At the PET-OMAD-S+D3(BJ) (machine-learned potential) level, InAl4As2Sb3 (Cm) (-2% uniaxial strain along [010]) shows a lowest optical phonon at the zone centre (negative if imaginary) of 37.21 cm⁻¹. According to PET-OMat-S (machine-learned potential), CrCuTe4 (P2/m) (on the lattice of CrAuTe4) has a lowest optical phonon at the zone centre (negative if imaginary) of 43.40 cm⁻¹. According to SG4, B8 BaO has a lowest optical phonon at the zone centre (negative if imaginary) of 80.58 cm⁻¹, a mean electronic relative permittivity of 4.686, a long-wavelength refractive index (mean over directions) of 2.165 and a birefringence (extraordinary less ordinary index) of 0.060. Experiment gives BaO (Fm-3m) an electronic permittivity of 3.9 (from n squared) and a refractive index of 1.98 (at 589.3 nm, 293 K). At the DFT (LDA) level, CuAsS (P-3m1) shows a lowest optical phonon at the zone centre (negative if imaginary) of 52.75 cm⁻¹.